Simulation summary

Q: What does optB88-vdW//rev-vdW-DF2 give for the reaction IrCl3* → IrCl2* + Cl* on Ir(111) precovered with 21.3 B per nm² (1.03 nm² cell) (remark: the same calculation in rev-vdW-DF2 missed its lab check on clean surfaces' barriers; the surface itself rearranges; it may split as it lands; the barrier may be too high, as the path starts above the reactants' lowest state; the saddle has no imaginary mode on a rigid slab; the search may have missed a lower arrangement of the layer)?
A: The transition-state energy relative to the adsorbed reactant is 0.27 eV.